F6 In1 K1 Rb2 (space group No. 225)
functional: mBJ
direction-averaged hole mass mh (harmonic mean): 3.000 m0